DFT results

* TaCsSb2O8 (#12): DFT-HSE06 computed band-gap energy 4.37 eV
* ordered BaZr0.75Ti0.25O3 (#123), 2 GPa: HSE03 computed band-gap energy 2.96 eV